[DFT-r2SCAN] Sb2GeO5 [No. 36]: electron effective mass = 0.80 electron masses